Calculated properties

HSE06 predicts that cobalt at a substitutional site in diamond cubic Si (charge 0, spin 1/2, about C3v symmetry, nucleus: Si with 4 Si at 2.35 to 2.36 Å, 5.91 Å from the atom with the most spin, mean of 3 alike) (remark: not fully relaxed; may be spin-contaminated; the isotropic part lacks core polarization) has a ²⁹Si isotropic hyperfine coupling constant of -13.1 MHz and a ²⁹Si anisotropic HFCC A_aniso (A∥ = A_iso + 2A_aniso) of -1.82 MHz.

r²SCAN+rVV10 on rescaled rev-vdW-DF2 geometries gives outward migration of carbon at the Ir(211) stepped surface (1.4 C atoms/nm², from the lowest-energy site at a depth of 2.15–4.3 Å to the lowest-energy site within 2.15 Å below the surface) an overall activation energy (no ZPE) of 1.48 eV.

ωB97M(2)//PBE0-D3(BJ) gives the gas-phase reaction MoO2(Me-amd)2 + NH3 → MoO2(NH2)(Me-amd) + HMe-amd (Me-amd: N,N'-dimethylacetamidinato) (remark: not checked against measurements; the saddle lies below the separated products; the barrier from the reactants' complex may be much higher) an enthalpy of activation, ΔH‡, at T = 298 K for a single step, with separated reactants as the zero of enthalpy of 22.5 kJ mol⁻¹.

r²SCAN+rVV10 predicts that a tetragonal PbTiO3(001) thin film (space group P4mm) with palladium (001) top and bottom electrodes shorted together (17 cation planes thick, ending in TiO2, fcc Pd strained to fit the film, abrupt single-domain model, at the interface that the polarization points away from) (remark: not checked against measurements) has a number of contacts from film O to electrode Pd, normalized by interface area of 13.3 per nm², a shortest distance from a film oxygen atom to an electrode palladium atom of 2.08 Å, an average length of interfacial contacts between O atoms of the film and Pd atoms of the electrode of 2.08 Å, a number of contacts from film Ti to electrode Pd, normalized by interface area of 26.6 per nm², a shortest distance from a film titanium atom to an electrode palladium atom of 3.04 Å and an average length of interfacial contacts between Ti atoms of the film and Pd atoms of the electrode of 3.04 Å.

harmonic transition-state theory on optB88-vdW//rev-vdW-DF2 predicts that the reaction SiH2N(CH3)2* → SiHN(CH3)2* + H* on Si-terminated ZrSi2(021) (axes c < a < b) (remark: the same calculation in rev-vdW-DF2 missed its lab check on barriers) has a log10(k_1/s⁻¹), forward step, T = 200 °C of 7.7, a log10(k_1/s⁻¹), forward step, T = 300 °C of 8.6, a log10(k_1/s⁻¹), forward step, T = 400 °C of 9.3 and a common logarithm of the rate constant of the back reaction in s⁻¹ per site, at 300 °C and unit coverages of 6.8.

B3LYP-D4/C-PCM gives the third intermediate in the aqueous cleavage of the Si-Si bond of SiH2(OH)-Si(OH)3 (a cluster model of silicon) by HF2⁻ (3 further explicit waters, etchant at 1 mol/L, associative path; at this point: with the bond broken and a new group on the center) a silicon–silicon separation along the bond to the leaving group of 5.183 Å.

optB88-vdW//rev-vdW-DF2 predicts that the reaction Ru(C2H5)* + H* → Ru* + C2H6* on Ru(10-11) (remark: this method puts whole depositions too far uphill) has an energy of reaction with all species adsorbed separately of 0.48 eV.

transition-state theory on optB88-vdW//r²SCAN+rVV10 predicts that the reaction Hf(NMe2)4 → C8H23HfN4* + H* (by C-H scission; Hf(NMe2)4 = tetrakis(dimethylamido)hafnium) at a full inhibitor layer of methoxytrimethylsilane (bound by SiMe3(OMe) → SiC4H11O* + ½ H2; 2.7 per nm²) on bare W(110) (1.48 nm² cell, gas at 10 Pa) (remark: not checked against measurements; an unconfirmed saddle; with estimated vibrations) has an activation energy of the reaction from the adsorbed state, from the local Arrhenius slope at 250 °C of 1.24 eV, a log10 of the rate constant from the adsorbed state in s⁻¹ at 250 °C of -3.4, a log10(k_−1/s⁻¹) for the reverse step at 250 °C of 8.6 and a log10 of the reaction probability per surface collision at 250 °C of -15.9.

HSE06-D3//r²SCAN+rVV10 gives pyrrole adsorbed on bare Cu2O(111) (coverage 0.81 per nm², intact) (remark: the surface is metastable, as it has a lower form) an adsorption energy (negative if bound) of -1.72 eV.

HISS predicts that a silicon vacancy in beta-Si3N4 (total spin moment of 0 μB in the -2 charge state and 1 μB in the -3 charge state) (remark: a lower electronic state was found; such values missed their lab check) has a vertical photoionisation energy for electron release from charge state -3 of 6.01 eV and a vertical emission energy for radiative capture of a hole by the defect in charge state -3 of 0.61 eV.

r²SCAN ΔSCF on r²SCAN+rVV10 geometries gives a surface Al atom (bonded to 6 Ni and 2 Al, and to F and N of the adsorbate; 0.3 Å above the adsorbate-free surface's top heavy atom) beside reacted NF3 (split into N (on Al and Ni) and 3 × F (on Al)) on clean (110) surface of NiAl (surface coverage 1.08 nm⁻²) (remark: its lab check passed, but had no case like this; its calibration, in a metal, may not carry over; other products may be lower) a BE(Al 2p3/2) relative to the Fermi edge with single-line experimental calibration of 73.14 eV.

RPBE//rev-vdW-DF2 gives Mo(111) with adsorbed CH2 (remark: the same calculation in rev-vdW-DF2 missed its lab check) a formation energy w.r.t. CH4(g) + H2(g) of 0.90 eV.

r2SCAN predicts that an O atom (bonded to 3 In and 1 Zn; 3.45 Å from the defect) at an O vacancy holding two H (charge +2; as one H on metal and a hydroxyl; the missing O was bonded to 2 In, 1 Ga and 1 Zn; nearest metals In at 1.6 Å, Ga at 2.4 Å, In at 2.5 Å, Zn at 2.8 Å and In at 3.7 Å) in a-InGaZnO (In:Ga:Zn = 4:1:1) (remark: such values missed their lab check; a learned potential made the glass; the sign means little, as η is near 1) has a NQCC C_Q for ¹⁷O of 1.37 MHz and an EFG tensor asymmetry of 0.96.

r²SCAN+rVV10 predicts that a single Cu adatom on clean NiSi(010) (Pnma setting with b as the shortest axis) (remark: this method missed its lab check on metal adatoms; the thin slab distorts; the surface is metastable, as it has a lower form; one such structure, met by chance) has an adsorption energy relative to the gas-phase atom after incorporation into or restructuring of the surface of -4.429 eV.

PBEsol on HSE06 geometries gives a sodium-for-gallium substitution in wurtzite GaN (charge -1, spin 1/2, about Cs symmetry, nucleus: N with 4 Ga at 1.94 to 1.96 Å, 2.93 Å from the atom with the most spin, mean of 2 alike) a ¹⁴N isotropic hyperfine coupling constant of 2.83 MHz, a nitrogen-14 anisotropic hyperfine parameter (A∥ − a)/2 of 2.60 MHz, a ¹⁴N quadrupole coupling constant e²qQ/h of 0.16 MHz and a net spin within the atom's Voronoi cell of 0.049 electrons.

PBEsol predicts that zinc diffusing interstitially in ordered Hf0.5Zr0.5O2 (Pc) (an ordered alloy, path: the lowest for long-range travel along one line, charge 0) (remark: not checked against measurements) has an activation energy for migration of 1.69 eV.